Computed values

With r2SCAN, we obtain for GaInCu2Se2Te2 (C2, No. 5) (-1.5% equibiaxial strain in (001)) a lowest optical-branch frequency at the BZ center (negative for an imaginary mode) of 54.45 1/cm.